{"formula": "(010) Mn5Fe5Si6 surface", "sg": "Amm2", "case": "slab: large", "xc": "learned potential, on a structure that it relaxed and DFT didn't", "O adsorption energy from a machine-learned potential (geometry optimized with that potential, not DFT) [eV]": -0.40}
{"formula": "ScNi2Ge", "sg": "P63/mmc", "case": "(11-20) surface", "xc": "learned potential, on a structure that it relaxed and DFT didn't", "O adsorption energy from a machine-learned potential (geometry optimized with that potential, not DFT) [eV]": -1.629}
{"formula": "Fe8Ga", "sg": "R-3", "case": "(10-11) surface, slab: large", "xc": "learned potential, on a structure that it relaxed and DFT didn't", "O adsorption energy from a machine-learned potential (geometry optimized with that potential, not DFT) [eV]": -1.01}
{"formula": "(0001) V4GaSnC2 surface", "sg": "P-6m2", "case": "slab: large", "xc": "learned potential, on a structure that it relaxed and DFT didn't", "O adsorption energy from a machine-learned potential (geometry optimized with that potential, not DFT) [eV]": -0.816}
{"formula": "(210) dicobalt silicide surface", "sg": "Pnma", "case": "slab: large", "xc": "learned potential, on a structure that it relaxed and DFT didn't", "O adsorption energy from a machine-learned potential (geometry optimized with that potential, not DFT) [eV]": -0.557}
{"formula": "Ta2GeC", "sg": "P63/mmc", "case": "(10-10) surface, slab: large", "xc": "learned potential, on a structure that it relaxed and DFT didn't", "O adsorption energy from a machine-learned potential (geometry optimized with that potential, not DFT) [eV]": -0.699}
{"formula": "(103) BaAuZn2Ge surface", "sg": "I4mm", "xc": "learned potential, on a structure that it relaxed and DFT didn't", "O adsorption energy from a machine-learned potential (geometry optimized with that potential, not DFT) [eV]": -0.40}
{"formula": "Pt2InTe3", "sg": "P-3m1", "case": "(0001) surface, slab: large", "xc": "learned potential, on a structure that it relaxed and DFT didn't", "O adsorption energy from a machine-learned potential (geometry optimized with that potential, not DFT) [eV]": 2.163}
{"formula": "(061) Co3Al2B2 surface", "sg": "Cmmm", "case": "slab: large", "xc": "learned potential, on a structure that it relaxed and DFT didn't", "O adsorption energy from a machine-learned potential (geometry optimized with that potential, not DFT) [eV]": -1.01}
{"formula": "(212) Hf7N8 surface", "sg": "P-1", "xc": "learned potential, on a structure that it relaxed and DFT didn't", "O adsorption energy from a machine-learned potential (geometry optimized with that potential, not DFT) [eV]": -0.79}